DFT results

* I adatom on Si-terminated NbSi2(10-12) at an Si precoverage of 15.6 nm⁻², lateral cell area: 1.53 nm²: rev-vdW-DF2 (remark: the surface itself rearranges; the layer rearranges into a lower form than its reference; an adsorbed state may be short-lived; the layer has a lower arrangement that the search missed; the layer is metastable) shortest I–Si bond length between adsorbate and surface 2.51 Å